crystal & symmetry & functional & largest shear thickness coupling k2 [%] & largest clamped film e31f [C/m²] & largest harvesting figure [GPa] \\
\hline
Zn$_2$ScSbO$_6$ & R3 & r²SCAN & 2.0 & 0.98 & 4.2 \\
titanium nickel bismuth antimonide (Ti$_3$Ni$_4$Bi$_2$Sb$_2$) & I$\bar{4}$2m & r²SCAN & 1.5 & 0.54 & 1.2 \\
manganese iron vanadium oxide (MnFeV$_4$O$_{12}$) & C2 & r2SCAN+U and HSE06 & 0.4 & 0.17 & 0.38 \\
TaTeO$_5$ & P1 & r²SCAN & 5.8 & 1.71 & 18.7 \\
CIPS (CuInP2S6) & Cc & r2SCAN+rVV10 and r2SCAN & 3.6 & 0.21 & 0.5 \\
tetragonal BiCoO3 & P4mm & r2SCAN+U and HSE06 & 58.8 & 4.45 & 36.7 \\
Hf$_3$O$_3$N$_2$ & Cmc2$_1$ & r²SCAN & 0.6 & 0.18 & 0.19 \\
Ag$_2$GeTe$_2$S & Cmc2$_1$ & r2SCAN+rVV10 and r2SCAN & 1.0 & 0.14 & 0.1 \\
melilite Sr$_2$CoSi$_2$O$_7$ & - & r2SCAN+U and HSE06 & 0.1 & 0.10 & 0.16 \\
SrNiTeO$_6$ & P312 & r2SCAN+U & 2.2 & 0.54 & 2.9 \\
AgIn$_5$Se$_4$S$_4$ & P$\bar{4}$2m & r2SCAN+rVV10 and r2SCAN & 3.7 & 0.30 & 1.1 \\
Ag3SI & R3 & r²SCAN & 3.3 & 0.44 & 1.5 \\
K$_2$PbP$_4$O$_{12}$ & I$\bar{4}$ & r²SCAN & 9.2 & 0.61 & 3.8 \\
magnesium zinc oxide (MgZnO$_2$) & P3m1 & r²SCAN & 21.7 & 1.47 & 27.1 \\
BaSi$_6$N$_8$ & Imm2 & r²SCAN & 1.5 & 0.56 & 3.4 \\
MnPtSbO$_6$ & Pc & r2SCAN+U and HSE06 & 2.5 & 0.67 & 4.3 \\
Sr$_2$GeSe$_4$ & P2$_1$ & r2SCAN+rVV10 and r2SCAN & 4.8 & 0.33 & 0.87 \\
half-Heusler FeTiTe & - & r²SCAN & 13.1 & 2.34 & 16.3 \\
tin vanadium oxide (SnV$_4$O$_{12}$) & C2 & r²SCAN & 4.9 & 0.46 & 3.1 \\
potassium gold sulfide (K$_4$Au$_6$S$_5$) & P$\bar{6}$2c & r2SCAN+rVV10 and r2SCAN & 1.0 & 0.11 & 0.2 \\
silver magnesium indium sulfide (AgMg$_2$InS$_4$) & Cm & r²SCAN & 8.6 & 0.51 & 3.0 \\
sodium niobium sulfide (NaNbS$_6$) & Cc & r²SCAN & 7.2 & 0.39 & 1.9 \\
In5P3S3 & Pmm2 & r2SCAN+rVV10 and r2SCAN & 5.4 & 0.33 & 1.2 \\
PdSnS & P213 & r²SCAN & 0.0 & 0.08 & 0.02 \\
BiB2O4(OH) & P31 & r²SCAN & 9.8 & 0.77 & 3.0 \\
zinc beryllium telluride (ZnBeTe$_2$) & Cm & r2SCAN+rVV10 and r2SCAN & 0.5 & 0.12 & 0.18 \\
zinc selenide & - & r²SCAN & 0.0 & 0.00 & 0 \\
CaMgIn4S8 & R3m & r²SCAN & 4.9 & 0.49 & 2.1 \\
aluminum telluride (Al$_7$Te$_{10}$) & R32 & r2SCAN+rVV10 and r2SCAN & 0.2 & 0.07 & 0.06 \\
cadmium telluride & P6$_4$22 & r2SCAN+rVV10 and r2SCAN & 0.8 & 0.31 & 0.6 \\
sodium palladium selenide (Na$_2$PdSe$_2$) & Cmc2$_1$ & r²SCAN & 0.9 & 0.14 & 0.13 \\
Ag3NbTe2S2 & Cmm2 & r2SCAN+rVV10 and r2SCAN & 1.9 & 0.12 & 0.26 \\